DFT results

| formula | symmetry | system | functional | remark | result | expt. |
|---|---|---|---|---|---|---|
| TaNbCo6 | Fm-3m | neutral Ta vacancy, 32-atom cell | PBEsol | - | DOS within ~0.4 eV of EF 1.168 states/eV per atom; near-EF spin polarization -40.19 %; cell spin magnetic moment 17.22 μ_B; maximum spin magnetic moment on a single atom 1.031 μ_B | - |
| LiNbO3-type TaLiO3 (11-20) | - | 10.4 Å thick film | PBE | - | ionization potential 6.6 eV | - |
| CoCuSi2 | Pmc21 | (010) surface, 11.3 Å film | PBEsol | - | surface energy σ 1.9 J/m2 | - |
| Co3Pd2 | - | (001) film, about 8 Å thick ({210} on the underlying cubic axes), with Cu for the outermost Pd | LDA (VWN) | - | magnetic moment 1.1 μB/atom | - |
| Ge2SiC | P-4m2 | neutral Ge on the Si site, periodic cell with 32 atoms | r2SCAN | - | DOS within ~0.4 eV of EF 0.061 states/eV per atom | - |
| Si2AsP | Cm | - | PBE+D4 | - | calculated band gap Eg 0.7 eV | - |
| rock-salt BaSe (001) | - | 16.4 Å thick film | TPSS | - | ionization potential 4.2 eV | BaSe (cubic, Fm-3m): ionisation energy 4.7 eV (298 K, photoelectric threshold) |
| BiAsS2I2 | Pmc21 | - | PBE+D3(BJ) | - | effective mass of electrons 0.40 m₀ | - |
| ZrRuP | Pnma | (001) surface, 7.3 Å film | PBEsol | - | work function Φ 3.5 eV | - |
| Sn2ZrS6 | - | atomically thin sheet | PBEsol | - | ionization potential 6.6 eV | - |
| WMoSi4 (010) | Cmmm | 11.7 Å thick film | LDA | - | work function Φ 4.5 eV | - |
| orthorhombic CaCl2 | Pnnm | substitutional S on the Cl site, 25% S doping | PBEsol | - | cell spin magnetic moment 1 μ_B; maximum spin magnetic moment on a single atom 0.484 μ_B | - |
| BiSb3Se3Te3 | Cm | - | r2SCAN | doubtful: it includes the strain energy of another functional's geometry | E_form -0.2 eV/atom | - |
| In3AsSb2 (010) | Imm2 | 20.3 Å thick film | PBEsol | - | ⟨dNN⟩ 2.695 Å; height difference between the highest and lowest nuclei in the film 18.57 Å; shortest interatomic distance d_min 2.609 Å | - |
| Ni10HfCa | P6/mmm | substitutional Cd on the Ni site (site 1 of 3), 10% Cd doping | PBEsol | - | unit cell dimension a 4.806 Å; unit-cell edge length c 8.022 Å; average distance from the impurity site to the 6 nearest atoms 2.539 Å; atomic volume change ΔΩ/Ω0 6.314 % | - |
| zinc-blende InSb | F-43m | (110) surface, 14.1 Å film | PBE | - | E_vac − E_CBM 4.1 eV | electron affinity 4.59 eV (single crystal, (110) face, photoelectric threshold minus gap) |